Simulation summary

According to PBEsol, a two-dimensional crystal of ZrSnSe4 (+0.5% equibiaxial in-plane strain) has a work function of 5.9 eV.